Simulation summary

The (11-20) surface of GaBP2 [P3m1] (7.1 Å film) was studied in PBE, where its average distance from each atom to its closest neighbor equals 2.041 Å, its slab thickness between the outermost nuclei equals 6.072 Å and its closest atom–atom distance equals 1.907 Å.
The Sn(Nb) defect in TaNbP4 [Cm] (1 in 6) was studied in r2SCAN, where its substitutional energy equals 4.64 eV.
A 2D slab of aluminium chloride (AlCl3) [C2/m] (1 layer) was studied in PBE+D3(BJ), where its conduction band minimum below the vacuum level equals 2.38 eV.
3R-MoSe2 [R3m] was studied in rev-vdW-DF2, where its m_e* equals 0.57 m_0. Experiment gives MoSe2 (P63/mmc) an electron mass of 0.8 m_e (monolayer).
Within LDA, the neutral v(O) defect in niobium oxide diiodide (NbOI2) [P1] (32-atom cell) (remark: doubtful) is found to have a net spin magnetisation per cell of 0.000 Bohr magnetons.
Within PBE0@PBE, NaBaSrO6Cl [F-43m] (remark: doubtful) is found to have a calculated largest gap near E_F of 3.740 eV.
The (001) surface plane of high-temperature clinoenstatite (magnesium metasilicate) [C2/c] (5.0 Å film) was studied in revPBE, where its conduction band minimum below the vacuum level equals 2.39 eV.
Within r²SCAN+rVV10, the neutral O(i) defect in Hg2ZnTe3 [C2] (24-atom cell, from the pure elements) (remark: doubtful: it includes the strain energy of another functional's geometry) is found to have a formation enthalpy of -1.11 eV.
Within SevenNet-l3i5 (machine-learned potential), HfNbC2 [P-6m2] is found to have a formation energy from the elements of -0.64 eV per atom.
Cd3Hg5Zn2Te10 [P1] was studied in Stillinger-Weber (force field), where its mean atomic volume equals 32.6 Å3/atom.
HgCdSTe(11-20) [R3m] (4.4 Å film) was studied in PBEsol, where its surface formation energy equals 0.18 J/m2.
Sc2AlBP4 [Cm] was studied in PET-OMat-S (machine-learned potential), where its elastic-constant Debye temperature T_D equals 407.0 K.
The Au(Cu) defect in S phase (MgCuAl2) (1 in 8) was studied in r2SCAN, where its density of states within about 0.4 eV of the Fermi energy equals 0.254 states/eV per atom.
Within PBEsol, As substituting for S in CuGaSSe [P3m1] (11.1% As) is found to have an a of 3.853 Å, a lattice parameter c of 6.371 Å, an average distance from the impurity site to the 4 nearest atoms of 2.422 Å and a relative change in mean atomic volume of 0.097 %.
The As(Se) defect (site 6 of 7) in Pt5S3Se7 [P3m1] (1 in 21) was studied in rev-vdW-DF2, where its density of states within about 0.4 eV of the Fermi energy equals 0.252 states/eV per atom.
CuAgTl2Sn4P8 [C2] was studied in LAK (remark: doubtful: it includes the strain energy of another functional's geometry), where its excess enthalpy over a mechanical mixture of I-4 CuTlSn2P4 and I-4 AgTlSn2P4 equals 4.927 meV atom⁻¹.
Cd2SSe(100) [P4/nmm] (10.0 Å film) was studied in LDA, where its calculated bandgap equals 0.00 eV.
The Ni(Ru) defect in TaRuCo2 [P4/mmm] (1 in 8) was studied in MACE-MPA-0 (machine-learned potential), where its substitutional energy equals -0.32 eV.
Within r2SCAN, zinc-blende SnGe is found to have a density of states within about 0.4 eV of the Fermi energy of 0.040 states/eV per atom.
The neutral Mg(i) defect in Mg3Sn [P63/mmc] (24-atom cell) was studied in PBEsol, where its density of states within about 0.4 eV of the Fermi energy equals 0.367 states/eV per atom.
Within LDA, a 2D slab of InGaSe2 [Cm] (1 layer) (remark: doubtful) is found to have an IP of 6.07 eV.
Within PBEsol, FePtPd2Ni4 [P4mm] is found to have a density of states within about 0.4 eV of the Fermi energy of 1.205 states/eV per atom, a degree of spin polarisation around E_F of -41.89 % and a largest local magnetic moment (spin contribution) of 2.938 Bohr magnetons.
antimony triselenide (Sb2Se3) [Pnma] was studied in PBE+D3(BJ), where its calculated lowest direct bandgap equals 0.818 eV. Experimentally, Sb2Se3 (Pnma) has a smallest direct gap of 1.22 eV.
Within PBE+D3, CdBiO2Br [P21/m] is found to have a mean atomic volume of 21.0 Å3/atom.